crystal, system, method, remark, result
NiI2 adsorbed on Ni/Si-terminated NiSi(010) (axes b < a < c), -, rev-vdW-DF2, -, ΔZPVE on adsorption 0.03 eV; net Bader charge of the adsorbate -0.63 e; ΔΦ_ads at an area of 1.16 nm² per adsorbate -0.10 eV; highest harmonic vibrational frequency of the adsorbate 234 cm⁻¹
Al(CH3)2Cp adsorbed on Al-terminated NiAl(100), -, rev-vdW-DF2, "an adsorbate's ring lies on the surface, and has nearly left its metal", ΔZPVE on adsorption -0.08 eV; net Bader charge of the adsorbate -2.83 e; ΔΦ_ads at an area of 1.0 nm² per adsorbate 0.08 eV; highest harmonic vibrational frequency of the adsorbate 2999 cm⁻¹
Al(iPr-amd)(C2H5)2 adsorbed on Al/Cu-terminated θ-CuAl2(101), "iPr-amd: N,N'-diisopropylacetamidinate", rev-vdW-DF2, -, ΔZPVE on adsorption 0.03 eV; net Bader charge of the adsorbate -0.41 e; ΔΦ_ads at an area of 1.88 nm² per adsorbate -0.80 eV; highest harmonic vibrational frequency of the adsorbate 3096 cm⁻¹
AlH2Cp adsorbed on Al/Cu-terminated η2-CuAl(001) (axes b < c < a), -, rev-vdW-DF2, -, ΔZPVE on adsorption 0.05 eV; net Bader charge of the adsorbate -0.64 e; ΔΦ_ads at an area of 1.23 nm² per adsorbate -0.07 eV; highest harmonic vibrational frequency of the adsorbate 3134 cm⁻¹